{"formula": "the aqueous cleavage of the Si-O bond of Si(NH2)2(OH)-OSiH3 (a cluster model of silicon oxynitride) by HF2⁻ with NH4⁺", "case": "3 further explicit waters, etchant at 1 mol/L, its parts already together, associative path", "xc": "ωB97M-V/SMD//B3LYP-D4", "remark": "this method missed its lab check", "electronic energy of INT3 (adduct) relative to the separated reactants [kJ mol⁻¹]": -152.9, "electronic energy of the fourth transition structure (breaking of the Si–O bond) measured from the reactants at infinite separation [kJ mol⁻¹]": -67.9, "electronic energy of the post-reaction complex with respect to the separated reactants [kJ mol⁻¹]": -78.8}
{"formula": "aqueous oxidation of the Si-B bond of SiH2(OH)-BH3⁻ (a cluster model of boron-doped silicon) by H2SO5", "case": "3 further explicit waters, etchant at 1 mol/L, its parts already together, multistep oxidation", "xc": "ωB97M-V/SMD//B3LYP-D4", "remark": "this method missed its lab check", "electronic energy of INT3 (adduct) relative to the separated reactants [kJ mol⁻¹]": -66.9, "electronic energy of the post-reaction complex with respect to the separated reactants [kJ mol⁻¹]": -560.4}
{"formula": "the aqueous cleavage of the Si-O bond of SiF3-OSiH3 (a cluster model of SiO2) by H2O2 (keeping its O-O bond)", "case": "3 further explicit waters, etchant at 1 mol/L, associative path", "xc": "ωB97M-V/SMD//B3LYP-D4", "remark": "this method missed its lab check", "electronic energy of INT3 (adduct) relative to the separated reactants [kJ mol⁻¹]": -26.0, "electronic energy of the fourth transition structure (breaking of the Si–O bond) measured from the reactants at infinite separation [kJ mol⁻¹]": -2.8, "electronic energy of the post-reaction complex with respect to the separated reactants [kJ mol⁻¹]": -16.5}
{"formula": "aqueous-phase Si-N cleavage by HF + HCl in Si(NH₂)F₂-NHSiH₃ (SiN cluster model)", "case": "3 further explicit waters, etchant at 1 mol/L, its parts already together, associative path", "xc": "ωB97M-V/SMD//B3LYP-D4", "remark": "this method missed its lab check", "electronic energy of INT3 (adduct) relative to the separated reactants [kJ mol⁻¹]": -209.5, "electronic energy of the fourth transition state relative to the separated reactants (Si-N breaks and H transfer) [kJ/mol]": -133.6, "electronic energy of the post-reaction complex with respect to the separated reactants [kJ mol⁻¹]": -196.5}